DFT results

Task: estimate the r²SCAN result for Ir$_{2}$MoIn in P4/mmm.
Answer: field gradient Vzz (Mo) 1.53 ×10²¹ V/m², field gradient's asymmetry (Mo) 0.00, quadrupole coupling size (Mo) 0.815 MHz, highest NQR line (Mo) 0.244 MHz, field gradient Vzz (In) -5.64 ×10²¹ V/m² and field gradient's asymmetry (In) 0.00

Task: estimate the r²SCAN result for GdHSe in P-6m2.
Answer: electron density of states mass 0.45 m_e, effective density of conduction states at 300 K 7.5e+18 per cm³, distance to the next conduction band of its spin 0.41 eV, hole mass 0.32 m_e, hole density of states mass 0.40 m_e and effective density of valence states at 300 K 6.4e+18 per cm³

Q: What does r2SCAN+U give for NiGa2CrO6 in C2/c?
A: The states at the Fermi level is 0.032 per eV per atom.

Task: estimate the r2SCAN+U result for Mn$_{11}$Fe(PO$_{4}$)$_{12}$ in Pm.
Answer: site moments (Fe) 3.97 μB